Simulation summary

According to RPBE, Ag at the Σ9 (221)[1-10] symmetric tilt grain boundary in fcc Cu (1.3 solute atoms per nm²) (remark: the same calculation in r2SCAN missed its lab check) has a segregation energy at the most stable site, relative to the most stable site in bulk Cu (negative = bound) of -0.19 eV.